transition-state theory on HSE06-D3(BJ)//r2SCAN+rVV10 predicts that the reaction O-H* + MoCl5 → O-MoCl4* + HCl at a full inhibitor layer of (3-aminopropyl)triethoxysilane (bound by APTES + H* → SiC7H18NO2* + C2H6O; 1.4 per nm²) on a-SiO2 (4.1 OH/nm²) (1.45 nm² cell, gas at 10 Pa) (remark: not checked against measurements; an unconfirmed saddle; one patch of a glass that a learned potential made; the separated products may be too high; the slab has a lower form; with estimated vibrations) has a lg(r_net / s⁻¹) per site, competing pathways excluded, T = 250 °C of -2.2, a lg(r_net / s⁻¹) per site, competing pathways excluded, T = 400 °C of -2.0 and a lg(r_net / s⁻¹) per site, competing pathways excluded, T = 550 °C of -1.9.